Computed values

With transition-state theory on RPBE//r2SCAN+rVV10, we obtain for the reaction GeH4(g) → GeH3* + H* (dissociative adsorption) at neighbouring atoms of two dimers in one row (bare Si and bare Si) on clean Si(001) 2×1 (2.36 nm² simulation cell) (remark: r2SCAN+rVV10 missed its lab check on barriers) a log rate (base 10, s⁻¹ per free site) with the gas at 1 Torr as the initial state, at 400 °C of 0.2, a log rate (base 10, s⁻¹ per free site) with the gas at 1 Torr as the initial state, at 600 °C of 0.9, a log rate (base 10, s⁻¹ per free site) with the gas at 1 Torr as the initial state, at 800 °C of 1.4 and a log rate (base 10, s⁻¹ per free site) with the gas at 1 Torr as the initial state, at 1000 °C of 1.7. With transition-state theory on HSE06-D3(BJ)//r2SCAN+rVV10 with a ωB97M-V cluster correction, we obtain for the etch step (*O)3SiCl + H2O(g) → (*O)3Si(OH) + HCl(g) (H2O replacing Cl) on α-cristobalite SiO2 cut along the (101) plane and hydroxylated to 4.9 Q³ Si–OH groups per nm² (lateral cell size: 1.63 nm²) (remark: r2SCAN+rVV10 missed its lab check on barriers; a higher saddle may lie on the way) a log10 of the rate of passage through the TS in s⁻¹ per free site from the gas-phase reactant at 1 Torr and 250 °C of -2.5, a log10 of the rate of passage through the TS in s⁻¹ per free site from the gas-phase reactant at 1 Torr and 600 °C of -0.8, a log₁₀[k(25 °C)/s⁻¹] for reaction from the adsorbed complex of -6.1, a log₁₀[k(250 °C)/s⁻¹] for reaction from the adsorbed complex of 1.7 and a log₁₀[k(600 °C)/s⁻¹] for reaction from the adsorbed complex of 5.8.